Simulation summary

* bond scission of adsorbed Al(CH3)3Cl that gives Al(CH3)2Cl* and CH3* on the Al-terminated (110) surface of Al3Ti: harmonic transition-state theory on RPBE//rev-vdW-DF2 (remark: an adsorbate has partly split) lg(k_rev/s⁻¹) at 300 °C, site-normalised, unit coverages 5.5
* reaction Mo((CH3)3CN)2(C2H5)Cl* + H* → Mo((CH3)3CN)2Cl* + C2H6* on Mo(110): harmonic transition-state theory on RPBE//rev-vdW-DF2 (remark: the barrier may be far too high, as the path may not begin at the reactant's lowest pose) lg(k_rev/s⁻¹) at 300 °C, site-normalised, unit coverages -1.6
* dissociation of Mo(NH3)F4* into MoF4* and NH3* on Mo/N-terminated β-Mo2N(001): harmonic transition-state theory on optB88-vdW//rev-vdW-DF2 (remark: the same calculation in rev-vdW-DF2 missed its lab check on barriers; the program warned about an electronic state; the barrier may be too low, as DFT didn't follow the whole path) lg(k_rev/s⁻¹) at 300 °C, site-normalised, unit coverages 3.1
* surface reaction TiCl4* + AlH3* → AlH3Cl* + TiCl3* on the Al-terminated γ-TiAl(110) surface: harmonic transition-state theory on RPBE//rev-vdW-DF2 (remark: a bond is so stretched that an adsorbate may be little more than its pieces; may include the slab's own magnetism) lg(k_rev/s⁻¹) at 300 °C, site-normalised, unit coverages 4.3